DFT results

Li2NiGe [F-43m] by r²SCAN => E_form -0.35 eV atom⁻¹
LaO₄Pa [Pbcm, #57] by r²SCAN => E_form -3.83 eV atom⁻¹
zinc blende GeSi(211) surface [F4̄3m, #216] by r²SCAN (remark: may be polar) => γ_surf 1.41 J/m^2
OZn [Cmmm, #65] by HSE06 => calculated VBM–CBM gap 2.23 eV; vs measured: OZn (phase not stated): band gap 3.2 eV (near room temperature)
Mg10Al3O4(NH)2(CN2)8F [R3m] by r2SCAN+rVV10 => E_form -1.23 eV atom⁻¹
As₄Li₃O₁₂ [P1̄, #2] by r2SCAN+rVV10 => volumetric mass density 4.65 g/cm3, signed distance to the hull of all other phases (positive above) 78 meV atom⁻¹, cohesive energy 4.26 eV atom⁻¹
LuAcS3 [Pnma] by HSE06 => calculated VBM–CBM gap 3.51 eV
Sn2AsTe [R-3m] by r2SCAN+rVV10 => volumetric mass density 6.42 g/cm3, signed distance to the hull of all other phases (positive above) 50 meV atom⁻¹, cohesive energy 3.26 eV atom⁻¹, DOS at the Fermi level 0.33 per eV per atom
In4Se5S [Imm2], interstitial Cu by r²SCAN => partial atomic volume of a single added Cu atom 7.4 Å^3, change in total magnetization of the cell upon insertion of one Cu atom 0.00 μ_B
ZnTiN2 [P3m1] by HSE06 => calculated VBM–CBM gap 2.15 eV
Ca₃O₁₃Sr₂V₃ [P3̄, #147] by r2SCAN+U => volumetric mass density 3.69 g/cm3, signed distance to the hull of all other phases (positive above) 11 meV atom⁻¹
As₃Cd₂SbSn₂(010) surface [C2, #5] by r2SCAN+rVV10 => γ_surf 0.68 J/m^2
As₇CIn₇S₃₂Sn [P1, #1] by r2SCAN+rVV10 => magnetization M 0.00 Bohr magnetons per atom
Li3B3Te2O12 [Ia-3d] by DD-r2SCANH with spin-orbit coupling => calculated VBM–CBM gap 6.70 eV
Pd₆Sn₉Zr₅(100) surface [P222₁, #17] by r²SCAN => work function φ 4.84 eV
C₂₆Sc₆Zr₂₁ [Fm3̄m, #225] by r²SCAN => atomic volume 13.3 Å^3/atom